Calculated properties

- low-density a-InGaZnO4 (ρ = 4.75 g/cm³), Ga atom (bonded to 4 O at 1.83 to 1.89 Å), pristine, quenched model 6: LAK on r2SCAN geometries (remark: such values missed their lab check; a learned potential made the glass) nuclear quadrupole coupling constant C_Q of ⁷¹Ga -18.3 MHz